We ran DFT (r2SCAN) on Sr5Zn2Bi [#140] and found that its states at the Fermi level per eV per atom of its element (Sr 4d) is 0.77, its states at the Fermi level per eV per atom of its element (Zn 3d) is 0.007, its states at the Fermi level per eV per atom of its element (Bi 6s) is 0.010 and its states at the Fermi level per eV per atom of its element (Bi 6p) is 0.16.

We ran DFT (r2SCAN) on TiCuP [#62] and found that its states at the Fermi level per eV per atom of its element (Ti 3d) is 0.51, its states at the Fermi level per eV per atom of its element (Cu 3d) is 0.050 and its states at the Fermi level per eV per atom of its element (P 3p) is 0.058.

We ran DFT (r2SCAN) on BaAg4Si2 [Cmmm] and found that its states at the Fermi level per eV per atom of its element (Ba 5d) is 0.59, its states at the Fermi level per eV per atom of its element (Ag 4d) is 0.058 and its states at the Fermi level per eV per atom of its element (Si 3p) is 0.53.

We ran DFT (r2SCAN) on TaW4Cr [#123] and found that its states at the Fermi level per eV per atom of its element (Ta 5d) is 0.25, its states at the Fermi level per eV per atom of its element (W 5d) is 0.30 and its states at the Fermi level per eV per atom of its element (Cr 3d) is 0.62.

We ran DFT (r2SCAN) on Ca5YAg6 [#65] and found that its states at the Fermi level per eV per atom of its element (Ca 3d) is 0.69, its states at the Fermi level per eV per atom of its element (Y 4d) is 1.64 and its states at the Fermi level per eV per atom of its element (Ag 4d) is 0.040.

When Sm5Ru2 [#15] is calculated with DFT (r2SCAN), the states at the Fermi level per eV per atom of its element (Sm 5d) is 0.80 and the states at the Fermi level per eV per atom of its element (Ru 4d) is 0.35.

We ran DFT (r2SCAN) on HfZrBi [#129] and found that its states at the Fermi level per eV per atom of its element (Hf 5d) is 0.81, its states at the Fermi level per eV per atom of its element (Zr 4d) is 1.11, its states at the Fermi level per eV per atom of its element (Bi 6s) is 0.010 and its states at the Fermi level per eV per atom of its element (Bi 6p) is 0.074.

When ordered Hg0.8Zn0.2Te [#160] is calculated with r2SCAN+rVV10, the states at the Fermi level per eV per atom of its element (Hg 5d) is 0.001, the states at the Fermi level per eV per atom of its element (Zn 3d) is 0.00, the states at the Fermi level per eV per atom of its element (Te 5s) is 0.00 and the states at the Fermi level per eV per atom of its element (Te 5p) is 0.005.

We ran DFT (r2SCAN) on RhBiP [#14] and found that its states at the Fermi level per eV per atom of its element (Rh 4d) is 0.038, its states at the Fermi level per eV per atom of its element (Bi 6s) is 0.006, its states at the Fermi level per eV per atom of its element (Bi 6p) is 0.037 and its states at the Fermi level per eV per atom of its element (P 3p) is 0.040.

When Y2Ag5Zn12 [#166] is calculated with DFT (r2SCAN), the states at the Fermi level per eV per atom of its element (Y 4d) is 1.12, the states at the Fermi level per eV per atom of its element (Ag 4d) is 0.043 and the states at the Fermi level per eV per atom of its element (Zn 3d) is 0.008.

When In6Ga8Sn [#148] is calculated with DFT (r2SCAN), the states at the Fermi level per eV per atom of its element (In 5s) is 0.076, the states at the Fermi level per eV per atom of its element (In 5p) is 0.27, the states at the Fermi level per eV per atom of its element (Ga 4s) is 0.062, the states at the Fermi level per eV per atom of its element (Ga 4p) is 0.35, the states at the Fermi level per eV per atom of its element (Sn 5s) is 0.067 and the states at the Fermi level per eV per atom of its element (Sn 5p) is 0.52.

When Sc6GeS3 [#11] is calculated with DFT (r2SCAN), the states at the Fermi level per eV per atom of its element (Sc 3d) is 0.96, the states at the Fermi level per eV per atom of its element (Ge 4s) is 0.006, the states at the Fermi level per eV per atom of its element (Ge 4p) is 0.12 and the states at the Fermi level per eV per atom of its element (S 3p) is 0.046.

When FeCo2Al3 [#123] is calculated with DFT (r2SCAN), the states at the Fermi level per eV per atom of its element (Fe 3d) is 0.46, the states at the Fermi level per eV per atom of its element (Co 3d) is 0.23 and the states at the Fermi level per eV per atom of its element (Al 3p) is 0.086.

When BaCuSb3 [#63] is calculated with r2SCAN+rVV10, the states at the Fermi level per eV per atom of its element (Ba 5d) is 0.26, the states at the Fermi level per eV per atom of its element (Cu 3d) is 0.13, the states at the Fermi level per eV per atom of its element (Sb 5s) is 0.057 and the states at the Fermi level per eV per atom of its element (Sb 5p) is 0.47.

When CaYRh4 [#216] is calculated with DFT (r2SCAN), the states at the Fermi level per eV per atom of its element (Ca 3d) is 0.11, the states at the Fermi level per eV per atom of its element (Y 4d) is 0.23 and the states at the Fermi level per eV per atom of its element (Rh 4d) is 0.84.

When Ba3Zn10In [#71] is calculated with DFT (r2SCAN), the states at the Fermi level per eV per atom of its element (Ba 5d) is 0.75, the states at the Fermi level per eV per atom of its element (Zn 3d) is 0.005, the states at the Fermi level per eV per atom of its element (In 5s) is 0.056 and the states at the Fermi level per eV per atom of its element (In 5p) is 0.57.